Within LAK, the F_N substitutional defect in the TiN(001)/m-HfO₂(010)/TiN(001) heterostructure with 7.5 O/nm² in excess (topmost electrode plane facing the oxide at interface 1, 5 Ti ligands, Ns = 9.4×10¹³ cm⁻²) (remark: one site in one model; includes a wider rearrangement of the stack; not checked against measurements) is found to have a formation energy at the electrode's Fermi level (against F2 molecules and N2 molecules) of -3.65 eV.